Calculated properties

* InGaZnO4 in the amorphous phase, Ga atom (bonded to 5 O; 3.93 Å from the defect) at an O vacancy holding one H (charge +1; as H on metal; the missing O was bonded to 2 In and 2 Zn; nearest metals In at 2.0 Å, Zn at 2.2 Å, Zn at 2.2 Å, In at 2.6 Å and Zn at 3.2 Å): LAK on r²SCAN geometries (remark: such values missed their lab check; a learned potential made the glass) nuclear quadrupole coupling constant C_Q of ⁷¹Ga 16.2 MHz
* amorphous In-Ga oxide (In:Ga = 1:1), Ga atom (bonded to 5 O; 3.93 Å from the defect) at interstitial H (charge -1; as a hydroxyl; nearest metals Ga at 2.4 Å, In at 2.6 Å, In at 2.7 Å, Ga at 2.8 Å and Ga at 2.9 Å): HSE06 on r²SCAN geometries (remark: such values missed their lab check; a learned potential made the glass; the structure isn't a minimum in HSE06; metals trap two of the electrons, and in HSE06 such forms are almost never as stable as charge +1; includes a lasting rearrangement of the glass) nuclear quadrupole coupling constant C_Q of ⁷¹Ga -11.7 MHz
* a-In–Ga–Zn–O with cation ratio In:Ga:Zn = 3:2:1, Ga atom (bonded to 4 O; 3.81 Å from the defect) at an O vacancy holding one H (charge +1; as H on metal; the missing O was bonded to 3 In and 1 Ga; nearest metals In at 1.9 Å, In at 2.2 Å, In at 2.6 Å, Ga at 2.7 Å and In at 3.8 Å): HSE06 on r²SCAN geometries (remark: such values missed their lab check; a learned potential made the glass) nuclear quadrupole coupling constant C_Q of ⁷¹Ga -24.7 MHz
* Ga2O3 in the amorphous phase, Ga atom (bonded to 4 O; 3.20 Å from the defect) at interstitial H (charge -1; as H on metal; nearest metals Ga at 1.6 Å, Ga at 2.0 Å, Ga at 2.7 Å, Ga at 2.8 Å and Ga at 3.2 Å): LAK on r²SCAN geometries (remark: such values missed their lab check; a learned potential made the glass; usually not the lowest form at this charge) nuclear quadrupole coupling constant C_Q of ⁷¹Ga 17.1 MHz
* indium gallium oxide (amorphous, 3 In per 1 Ga), Ga atom (bonded to 4 O at 1.83 to 1.88 Å) (the higher in coupling of 2 such), defect-free, melt-quenched sample 2: LAK on r²SCAN geometries (remark: such values missed their lab check; a learned potential made the glass) nuclear quadrupole coupling constant C_Q of ⁷¹Ga 17.9 MHz
* a-In–Ga–Zn–O with cation ratio In:Ga:Zn = 2:1:1, Ga atom (bonded to 4 O; 2.59 Å from the defect) at interstitial H (charge +1; as a hydroxyl; nearest metals In at 2.6 Å, Ga at 2.6 Å, In at 2.6 Å, Ga at 2.6 Å and In at 2.9 Å): DFT-r2SCAN (remark: such values missed their lab check; a learned potential made the glass; includes a lasting rearrangement of the glass) nuclear quadrupole coupling constant C_Q of ⁷¹Ga -14.3 MHz, electric-field-gradient (EFG) asymmetry η 0.60
* amorphous In-Ga-Zn oxide (In:Ga:Zn = 3:1:1), Ga atom (bonded to 4 O; 2.58 Å from the defect) at interstitial H (charge -1; as H on metal; nearest metals In at 1.8 Å, In at 2.2 Å, Ga at 2.6 Å, In at 2.8 Å and In at 3.4 Å): HSE06 on r²SCAN geometries (remark: such values missed their lab check; a learned potential made the glass; usually not the lowest form at this charge; includes a lasting rearrangement of the glass) nuclear quadrupole coupling constant C_Q of ⁷¹Ga 16.0 MHz
* amorphous In-Ga-Zn oxide (In:Ga:Zn = 1:4:1), Ga atom (bonded to 4 O; 3.35 Å from the defect) at an O vacancy holding two H (charge +2; as one H on metal and a hydroxyl; the missing O was bonded to 1 In and 2 Ga; nearest metals Ga at 1.6 Å, Ga at 2.0 Å, In at 2.6 Å, Ga at 3.2 Å and Ga at 3.3 Å): LAK on r²SCAN geometries (remark: such values missed their lab check; a learned potential made the glass) nuclear quadrupole coupling constant C_Q of ⁷¹Ga -7.3 MHz
* a-In–Ga–Zn–O with cation ratio In:Ga:Zn = 3:1:2, Ga atom (bonded to 4 O; 3.66 Å from the defect) at an O vacancy holding one H (charge +1; as H on metal; the missing O was bonded to 2 In and 2 Zn; nearest metals Zn at 1.8 Å, In at 2.1 Å, In at 2.5 Å, Zn at 2.6 Å and In at 3.1 Å): LAK on r²SCAN geometries (remark: such values missed their lab check; a learned potential made the glass) nuclear quadrupole coupling constant C_Q of ⁷¹Ga -12.4 MHz
* amorphous In-Ga-Zn oxide (In:Ga:Zn = 1:3:6), Ga atom (bonded to 4 O; 2.86 Å from the defect) at an O vacancy (charge +2; the missing O was bonded to 1 In, 2 Ga and 1 Zn; nearest metals Zn at 2.3 Å, In at 2.6 Å, Ga at 2.8 Å, Ga at 2.9 Å and Ga at 3.1 Å): DFT-r2SCAN (remark: such values missed their lab check; a learned potential made the glass) nuclear quadrupole coupling constant C_Q of ⁷¹Ga -20.0 MHz, electric-field-gradient (EFG) asymmetry η 0.52
* amorphous In-Ga-Zn oxide (In:Ga:Zn = 4:1:1), Ga atom (bonded to 4 O; 3.74 Å from the defect) at an O vacancy (charge 0; the missing O was bonded to 4 In; nearest metals In at 1.6 Å, In at 2.0 Å, In at 2.2 Å, In at 2.6 Å and Ga at 3.7 Å): DFT-r2SCAN (remark: such values missed their lab check; a learned potential made the glass; it may ionize in a larger cell) nuclear quadrupole coupling constant C_Q of ⁷¹Ga 13.5 MHz, electric-field-gradient (EFG) asymmetry η 0.26
* indium gallium oxide (amorphous, 1 In per 2 Ga), Ga atom (bonded to 4 O; 3.37 Å from the defect) at an O vacancy (charge 0; the missing O was bonded to 2 In and 2 Ga; nearest metals Ga at 1.5 Å, In at 1.9 Å, In at 2.3 Å, Ga at 2.5 Å and Ga at 3.4 Å): DFT-r2SCAN (remark: such values missed their lab check; a learned potential made the glass) nuclear quadrupole coupling constant C_Q of ⁷¹Ga -15.5 MHz, electric-field-gradient (EFG) asymmetry η 0.19